Simulation summary

zinc-blende InP [F-43m], N-O pair (N_P–O_P), q = 0, point group Cs by HSE06 at r2SCAN's lattice → average O–In bond length (3 bonds of the defect O, 64-site supercell, single k-point) 2.200 angstrom, average N–In bond length (4 bonds of the defect N, 64-site supercell, single k-point) 2.242 angstrom